Formula	Space group	Method	Unscreened plasma frequency [eV]	√⟨v_F²⟩ [×10⁵ m/s]	Electrical resistivity times electron MFP [×10⁻¹⁶ Ω m²]	Minimum unscreened plasma frequency [eV]	Plasma frequency along the direction where it is highest [eV]	Resistivity × MFP along the best axis [×10⁻¹⁶ Ω m²]
TiNbSnB	P-6m2	r2SCAN	3.50	4.68	21.4	1.89	4.08	16.0
Fe2NiIr5	I4/mmm	r2SCAN	4.04	3.21	11.1	2.88	4.51	9.14